compound & symmetry & system & theory & result \\
\hline
tetragonal Ir$_2$VZn & No. 123 & point defect Ga$_{\mathrm{Zn}}$, 1 out of 8 & PBEsol & average DOS within approximately ±0.4 eV of the Fermi level 0.722 states/eV per atom \\
rhombohedral Ga$_2$In$_5$P$_7$ & No. 160 & point defect Ru$_{\mathrm{Ga}}$ (site 2 of 2), 1 out of 6 & r²SCAN+D3(BJ) & M$_{tot}$ per cell 1 Bohr magnetons; maximum atom-resolved spin moment 0.476 Bohr magnetons \\